Calculated properties

At the GGA-PBEsol level, Au_2 cluster on Si(111):H with each top-layer Si atom bonded to one H (lowest form found, including any reaction with the surface) (remark: the same calculation in r2SCAN+rVV10 missed its lab check; it reacts with the surface, and a lower structure may well be missing) shows an energy released per atom when isolated adatoms aggregate into the cluster (positive if exothermic) of 1.21 eV, an E/atom above the bulk metal of 1.02 eV and an average binding energy per atom of the supported cluster, free-atom reference (positive = bound) of 2.71 eV.
At the r2SCAN with HSE06 band edges level, B at an interstitial site (Bᵢ) in zinc-blende AlP (F4̄3m) (remark: a lower state may be missing) shows an upper limit of the stable charge-state range of 3 e and a lowest stable charge state q of -1 e.